Crystal, Symmetry, System, Theory, Result
Pb2Cd7, R-3m, -, DFT-r2SCAN, volume 24.9 Å³ per atom
N2O, Pnma, -, G₀W₀@r²SCAN, computed least direct gap by G0W0 with spin-orbit coupling 11.12 eV; computed excess of the least direct gap over the band gap by G0W0 with spin-orbit coupling 0.00 eV
CsCl-type LaIn, Pm-3m, -, DFT-r2SCAN, formation energy -0.64 eV per atom
TaNb, Pm-3m, (110) surface, the study of adsorption in HSE06+D4 (starting from r²SCAN's structures), adsorption energy of H by HSE06+D4 -1.24 eV; adsorption energy of CH3 by HSE06+D4 -0.52 eV; adsorption energy of H less that of CH3 by HSE06+D4 -0.72 eV
Mo4W5, I4/mmm, -, DFT-r2SCAN, energy of the cheapest swap of two unlike atoms -0.02 eV
beta-SrSi2, -, -, DFT-r2SCAN, shear modulus 42 GPa; Young's modulus 101 GPa
Co3O2F4, P21/c, start: r²SCAN, spin-polarised G₀W₀@r²SCAN, margin from the conduction edge up to the lowest empty d level by G0W0 from r2SCAN 0.00 eV
TiGe15Te8Se8, P1, -, DFT-r2SCAN, density 5.63 g/cm³; energy above competing phases 116 meV/atom; cohesive energy 3.29 eV/atom
SnRuSc, I4/mmm, -, DFT-r2SCAN, density 7.20 g/cm³; energy above competing phases -69 meV/atom; cohesive energy 5.19 eV/atom; states at Fermi level 0.27 per eV per atom
AlRhTa, Pnma, -, DFT-r2SCAN, root-mean-square Fermi velocity 2.92 10⁵ m/s; plasma frequency along a 2.74 eV; plasma frequency along b 3.06 eV; plasma frequency along c 3.01 eV
PtIr2Ru2B5(101) surface, Imm2, -, RPBE, adsorption energy of whole N2 in RPBE -0.38 eV
Zr15CrO32, P1, -, r²SCAN0, computed band gap 4.05 eV